DFT results

Within r2SCAN, SrAsO<sub>3</sub> (P1, triclinic) (at 300 K) is found to have a frequency at which the normalised accumulated lattice thermal conductivity reaches 50% of 38 cm-1 and a frequency at which the normalised accumulated lattice thermal conductivity reaches 90% of 160 cm-1. Within r2SCAN, γ′-Fe<sub>3</sub>PtN is found to have a Fe-projected ⟨ω<sub>ph</sub>⟩ of 197 cm-1, a Pt-projected ⟨ω<sub>ph</sub>⟩ of 96 cm-1 and a N-projected ⟨ω<sub>ph</sub>⟩ of 541 cm-1. Within r2SCAN, SrY2O4 (Fd-3m) is found to have an E<sub>f</sub> of -3.60 eV atom⁻¹. Within r2SCAN+U, HfMoO<sub>4</sub> (C2/m, monoclinic) is found to have a vib. free energy (50 K) of 67 meV atom⁻¹, a vib. free energy (100 K) of 66 meV atom⁻¹, a vib. free energy (200 K) of 57 meV atom⁻¹, a vib. free energy (298 K) of 42 meV atom⁻¹, a vib. free energy (600 K) of -43 meV atom⁻¹ and a vib. free energy (1000 K) of -210 meV atom⁻¹.